First-principles data

Fm-3m BaO(100) on Pnma GdScO3(001) by r2SCAN+rVV10 → ideal work of separation (W_sep) 0.922 J/m², shortest interatomic distance across the interface 2.12 Å, interface dipole -1.91 eV
monoclinic Ti8Se3 (20-1) covered by tetragonal Sn (100) by r2SCAN+rVV10 → ideal work of separation (W_sep) 3.00 J/m², shortest interatomic distance across the interface 2.81 Å, V_CPD 0.424 eV
orthorhombic V6Si5 (010) covered by hexagonal V2AlC (0001) by r2SCAN+rVV10 → ideal work of separation (W_sep) 5.25 J/m², shortest interatomic distance across the interface 2.39 Å, V_CPD 0.0732 eV
monoclinic Nb2O5 (100) covered by trigonal CaMg2Sb2 (10-11) by r2SCAN+rVV10 → ideal work of separation (W_sep) 0.987 J/m², shortest interatomic distance across the interface 2.05 Å, interface dipole -0.951 eV
P21/c Pb2O3(100) on F-43m GaAs(110) by r2SCAN+rVV10 → ideal work of separation (W_sep) 1.08 J/m², shortest interatomic distance across the interface 1.75 Å, interface dipole 0.171 eV
F-43m ZnTe(110) on Fd-3m Y2Ti2O7(110) by r2SCAN+rVV10 → ideal work of separation (W_sep) 0.386 J/m², shortest interatomic distance across the interface 2.00 Å, interface dipole 1.40 eV
rhombohedral Ge4As2Te7 (0001) covered by InSe (0001) [P-6m2] by r2SCAN+rVV10 → ideal work of separation (W_sep) 0.290 J/m², shortest interatomic distance across the interface 3.87 Å, interface dipole 0.141 eV
tetragonal CuInSe2 (110) covered by orthorhombic LaYO3 (100) by r2SCAN+rVV10 → ideal work of separation (W_sep) 1.14 J/m², shortest interatomic distance across the interface 1.96 Å, interface dipole -0.906 eV